- diffusion of the O vacancy in bulk rock-salt MgO, defect charge state +2: PBEsol (remark: not checked against measurements; no finite-size charge correction) barrier to migration 2.07 eV
- zinc-blende Ge₀.₅Si₀.₅, Pt replacing Ge, ordered approximant, zero net defect charge: PBEsol (remark: rough, as its electronic state depends on the k-points; rough, as an atom is too loosely held to be harmonic; the force constants are rough) Pt–Si bond-stretching stiffness for each of the 4 Si atoms closest to Pt 8.9 eV/Å²
- clean (001)-oriented monoclinic HfO₂ surface, surface Hf atom (bonded to 5 O, and to O of the adsorbate; 0.8 Å below the adsorbate-free surface's top heavy atom) beside intact adsorbed MeOH, 0.95 nm⁻² coverage: PBEsol ΔSCF on r2SCAN+rVV10 geometries (remark: its lab check passed, but had no case like this; the surface is metastable, as it has a lower form; its calibration, in a metal, may not carry over; at best metastable, as a reacted form is lower; less sure for a transition metal in a compound) Hf 4f7/2 binding energy (referenced to the vacuum level of the adsorbate-free surface, calibrated to one measured line) 21.88 eV
- bare tungsten(110), reaction Ru(EtCp)(dmpd) → C14H19Ru* + H* (by C-H scission; Ru(EtCp)(dmpd) = (2,4-dimethylpentadienyl)(ethylcyclopentadienyl)ruthenium), in-plane cell area 1.13 nm²: optB88-vdW//r2SCAN+rVV10 (remark: r2SCAN+rVV10 missed its lab check on barriers; from a constrained structure, not a true saddle) transition-state energy referenced to the reactants at infinite separation -1.41 eV
- a 5-atom Ti cluster on monolayer WS2, unreacted with the surface: PBEsol (remark: the same calculation in r2SCAN+rVV10 missed its lab check; rests on an intact structure that is metastable against reacting with the surface) energy of the heaped or upright form less the flat-lying form 0.37 eV
- the transition state for diffusion of N into the Al/Sc-terminated Al3Sc(111) surface, the most weakly bound atom of an adsorbed layer of 4.6 N atoms/nm² (4 per cell), with the others left on the surface, between its most stable site on the surface and that up to 2.15 Å deep: rev-vdW-DF2 vibrational wavenumber of N in the frozen host (lower of two modes normal to the path) 493 1/cm, frequency ν of the stiffer of the two N vibrations perpendicular to the diffusion path, host held fixed 634 1/cm
- bare Si(100), with buckled dimers (p(2×2)), O atom (bonded to H and C) of intact adsorbed acetic acid, coverage 0.85 per nm²: HSE06 ΔSCF on r2SCAN+rVV10 geometries O 1s binding energy (referenced to the vacuum level of the adsorbate-free surface, calibrated to one measured line) 537.12 eV
- thermal ALD of CuAl2 on Al-terminated θ-CuAl2(001) from Cu(hfac)(vtms), then AlI3, then H2, doses: 10 Pa for 2 s then 100 Pa for 10 s then 100 Pa for 10 s, with 5 s purges, hfac: hexafluoroacetylacetonate, vtms: vinyltrimethylsilane, SiC5H12: a mean-field microkinetic model on r2SCAN+rVV10//rev-vdW-DF2 (worse than guessing on published processes) (remark: this model missed its lab check; the model has no sink for the precursor's carbon, so any that stays limits growth; saturation is unsure, as dense layers rebuild the surface; no growth of CuAl2, with solid Al2O3 favoured; that may be false, as this functional puts deposition too far uphill) net GPC (Al, 100 °C) 0.00 atoms/nm², net GPC (Cu, 100 °C) 0.00 atoms/nm²
- O_Co defect 0.9 Å beneath the Co/Si-terminated (100) surface of CoSi, O moves off-site on relaxation: RPBE on rescaled rev-vdW-DF2 geometries (remark: the same calculation in rev-vdW-DF2 missed its lab check on pure metals; the clean slab may be magnetic) substitutional formation energy (O from H₂O(g) − H₂(g), Co to ferromagnetic solid Co) 0.90 eV
- the aqueous cleavage of the Ge-Ge bond of GeH(SiH3)2-GeH3 (a cluster model of SiGe) by F⁻, 3 further explicit waters, etchant at 1 mol/L, direct path with no adduct: PBE0-D3(BJ)/SMD//B3LYP-D4 (remark: this method missed its lab check; ωB97M-V's barriers for Ge and SiGe are far above those from measured etch rates) overall free-energy barrier ΔG‡ (25 °C, largest climb from the reactants or any earlier minimum) 169.7 kJ mol⁻¹, lg(k/s⁻¹) per bond from Eyring theory at 25 °C and c(etchant) = 1 mol/L -16.9
- monoclinic (P21/c) ZrO2 with Ti on 6.25% of the cation sites, clamped to the polar phase's (111) plane at +3% biaxial strain, in its own lowest orientation, one quasi-random Zr30Ti2O64 cell: HSE06 on r2SCAN+rVV10 geometries (remark: not checked against measurements; the polar phase is strongly distorted) E_HOMO − E_HOMO(polar Pca2_1 film), anion-aligned -0.11 eV, anion-aligned conduction band edge, with the polar Pca21 film's conduction band edge as zero -0.05 eV
- low quartz (silicon(IV) oxide), O vacancy complexed with B replacing Si, charge +1, atom: B with 3 O at 1.35 to 1.37 Å, part of the defect: HSE06 ΔSCF on r2SCAN geometries (remark: such values missed their lab check, which had only other elements; an unsure alignment) B 1s core-level binding energy shift relative to substitutional B on the Si site in charge state -1 2.17 eV
- orthorhombic (Pca2_1) Hf₀.₅Zr₀.₅O₂(001) ferroelectric capacitor with Al(110) electrodes at zero bias, 8 cation planes in the ordered alloy film, lattice mismatch taken up by straining the fcc aluminum, sharp-interface monodomain model, polarization relative to the cubic fluorite parent: LDA on r2SCAN+rVV10 geometries (remark: the same calculation in r2SCAN+rVV10 missed its lab check; the electrode is strained by up to 6.9%; an electrode reconstructed; includes any change in the interface's bonding) change in electron barrier height on polarisation reversal (pointing away from the electrode minus towards it) -0.31 eV
- the gas-phase ion-pair formation e⁻ + CHBrI → CHI⁺ + Br⁻ + e⁻: B2GP-PLYP-D3(BJ)//ωB97X-D3(BJ) (remark: not checked against measurements) thermodynamic energy threshold E_thr at 0 K 8.33 eV
- MgCl₂(101̄4) surface, top Mg atom (originally bonded to 5 Cl) carrying 2 CF3COO (the surface has 2 Cl fewer), 1.56 nm² slab cell: r2SCAN+rVV10 q_Bader(Mg) 1.76 e, summed ligand Bader charge -1.84 e, outward displacement of the Mg atom 0.07 Å, smallest bond length linking the magnesium atom to the surface 2.37 Å, residual coordination number of the Mg atom to the surface 3
- single H substituting for one O in amorphous In–Zn oxide of composition In:Zn = 5:1: HSE06 (relaxed in HSE06) (remark: a learned potential made the glass; not checked against measurements; in r2SCAN it would probably ionise first at some sites) standard deviation among sites of the lowest single-hop barrier for hydrogen hopping from a metal to a hydroxyl, charge state +1 0.37 eV
- W-doped polar orthorhombic (Pca2_1) HfO₂ with W on 6.25% of the cation sites and compensating vacancies on 3.12% of the cation sites, stress-free, one Hf₂₉W₂O₆₄ SQS, monodomain, 1 = long axis, 3 = polarization direction with fluorite as the nonpolar reference: HSE06 (remark: not checked against measurements) e33 -2.13 C m⁻², e31 -3.72 C m⁻², e32 -2.38 C m⁻², e15 -0.51 C m⁻², e24 0.24 C m⁻²
- ferroelectric Pca21-phase ZrO₂ with uncompensated V_O (1.56% of O sites), (111) film under -2% biaxial epitaxial strain, Zr₃₂O₆₃ cell: r2SCAN+rVV10 V/N_cation 33.03 Å^3, mean polar displacement of the anions from their fluorite sites 0.314 Å, half the trace of the in-plane stress tensor (tensile positive) -8.3 GPa
- amorphous Si4O5N2, reaction Si-O + NH3 → Si-NH2 + H-O of one molecule with one Si-O bond, at one 1.67 Å bond picked for a low transition state and for a low product, with the attacked Si bonded to 3 O and 1 N, and the leaving O to 2 Si at an angle of 91° to the bond, with the molecule beside it, before it reacts: r2SCAN+rVV10 (remark: a learned potential made the glass; other bonds change too; the molecule is no longer intact at the start) QTAIM charge of the attacked Si center 3.19 e, QTAIM charge of the leaving O atom -1.63 e, Bader charge of the nitrogen from the molecule -1.48 e, AIM charge on the hydrogen atom being transferred 0.52 e
- slab model of the tetragonal ZrO₂ (110) surface (P42/nmc, free-standing, 6 cation layers), indexed with a = 3.6 Å, b = 3.6 Å, c = 5.2 Å, 2 × (O → NH) per 26 Å² on each surface: LDA on r2SCAN+rVV10 geometries (remark: not checked against measurements) energy of the parent bulk crystal relative to the bulk monoclinic (P21/c) phase 54.7 meV per cation
- Mg adatom on free-standing monovacancy graphene (one C atom missing): rev-vdW-DF2 on r2SCAN+rVV10 geometries (remark: not checked against measurements) penetration barrier through the sheet from the landing site 2.78 eV
- gas-phase reaction MoCl5(NH3) → MoCl5 + NH3: a collision-limit estimate on PBE0-D3(BJ) (remark: not checked against measurements) upper bound on log10(k∞/s⁻¹) at 200 °C 6.6, upper bound on log10(k∞/s⁻¹) at 300 °C 8.6, upper bound on log10(k∞/s⁻¹) at 400 °C 10.0
- reaction MoOCl3(g) + 8/3 SiH(CH3)3(g) → Mo(s) + 7/3 SiCl(CH3)3(g) + 1/3 SiCl2(g) + CO(g) + 17/6 H2(g): rev-vdW-DF2 (remark: this method missed its lab check, putting depositions too far uphill) electronic energy change of the reaction, ΔE 0.48 eV, reaction Gibbs energy at 200 °C with all gaseous species at partial pressures of 1 bar -1.32 eV, reaction Gibbs energy at 300 °C with all gaseous species at partial pressures of 1 bar -1.62 eV, reaction Gibbs energy at 400 °C with all gaseous species at partial pressures of 1 bar -1.92 eV
- the gas-phase reaction ZnH(OEt) → Zn(OEt) + H: CCSD(T)//PBE0-D3(BJ) DH_298 (bond dissociation enthalpy) 347.2 kJ mol⁻¹